DFT results

Co in Fm-3m, B step (close-packed, with a triangular microfacet) on the (111) surface, unreconstructed, one layer high, from the vicinal (221) surface with terraces 7.1 Å wide | DFT (PBEsol) (remark: the same calculation in r2SCAN+rVV10 missed its lab check) | step formation energy per period 466 meV | step formation energy per length 190.4 meV/Å